DFT results

- orthorhombic CN2Zr3 (Immm, No. 71), (001) slab, 9.8 Å film: PET-OMat-S (machine-learned potential) E_surf 2.10 J m-2
- trigonal AgAl3CoNi (P3m1, No. 156), (11-20) slab, 6.3 Å film: r2SCAN (remark: doubtful: it includes the strain energy of another functional's geometry) E_surf 1.52 J m-2
- orthorhombic OTi2Zr (Cmmm, No. 65), (100) slab, 9.3 Å film: PBE E_surf 1.76 J m-2
- rock-salt yttrium monoarsenide (Fm-3m, No. 225), (001) slab, 14.6 Å film: r2SCAN (remark: doubtful: it includes the strain energy of another functional's geometry) E_surf 0.75 J m-2